Within PET-OMat-S (machine-learned potential), PbSn4Se5 (R-3m) is found to have a volume of 28.2 Å³/atom.
Within HSE06, AlBiO3 (C2/m) (+2% equibiaxial strain in (001), other strain components zero) is found to have a computed band gap of 3.91 eV.